Calculated properties

ScBeCsSe₃ (Cmcm) | r2SCAN+rVV10 shifted to the HSE06 gap | na(589 nm) 2.63 | real part of the refractive index for E ∥ b at 589 nm 2.36 | n (E ∥ c, λ = 589 nm) 2.55
Bi₂AlRb₃ (Ibam) | r2SCAN+rVV10 shifted to the HSE06 gap | na(589 nm) 3.13 | real part of the refractive index for E ∥ b at 589 nm 2.94 | n (E ∥ c, λ = 589 nm) 3.26
Ba3CaP2N6 (P-3m1) | r2SCAN shifted to the HSE06 gap | refractive index at 589 nm (E ⊥ c) 2.25 | n (E ∥ c, λ = 589 nm) 2.06
MoCaON₂ (P1) | r2SCAN shifted to the HSE06 gap | refractive index (589 nm, 55° from c) 3.09 | 589 nm refractive index along an indicatrix axis inclined at 35° to b 3.26 | refractive index at 589 nm for light polarized at 43° to a 3.57
VNpKBr₆ (P-31c) | r2SCAN+U+rVV10 shifted to the HSE06 gap | refractive index at 589 nm (E ⊥ c) 1.81 | n (E ∥ c, λ = 589 nm) 1.76
ordered TiPtSn₀.₅Si₀.₅ (Pm) | r2SCAN shifted to the HSE06 gap | real part of the refractive index for E ∥ b at 589 nm 5.39 | refractive index at 589 nm for light polarized at 6° to a 5.45 | refractive index at 589 nm for light polarized nearly perpendicular to the ab plane 5.54
K2BaCdBr6 (R3) | r2SCAN+rVV10 shifted to the HSE06 gap | refractive index at 589 nm (E ⊥ c) 1.78 | n (E ∥ c, λ = 589 nm) 1.76
Pb4MgSe5 (R-3m) | r2SCAN+rVV10 shifted to the HSE06 gap | refractive index at 589 nm (E ⊥ c) 4.78 | n (E ∥ c, λ = 589 nm) 5.13
SnAuCsS₃ (C2/m) | r2SCAN+rVV10 shifted to the HSE06 gap | refractive index at 589 nm for light polarized at 7° to a 2.23 | refractive index at 589 nm for light polarized nearly perpendicular to the ab plane 2.43 | real part of the refractive index for E ∥ b at 589 nm 2.49
Ba₃OTe₂ (Pnma) | r2SCAN+rVV10 shifted to the HSE06 gap | na(589 nm) 2.37 | real part of the refractive index for E ∥ b at 589 nm 2.39 | n (E ∥ c, λ = 589 nm) 2.39
Bi₄Ba₈O₁₇ (I4mm) | r2SCAN shifted to the HSE06 gap | refractive index at 589 nm (E ⊥ c) 2.40 | n (E ∥ c, λ = 589 nm) 2.35
TcCs₂Br₄Cl₂ (C2/m) | r2SCAN+rVV10 shifted to the HSE06 gap | refractive index at 589 nm for light polarized at 33° to a 2.03 | refractive index (589 nm, 33° from c) 2.14 | 589 nm refractive index along an indicatrix axis inclined at 3° to b 2.18